formula & symmetry & case & theory & calculated bandgap [eV] \\
\hline
tetragonal ordered Ga$_{0.2}$Al$_{0.8}$N & I4/m, no. 87 & (110) facet, 9.1 Å film & DFT (r2SCAN) & 2.55 \\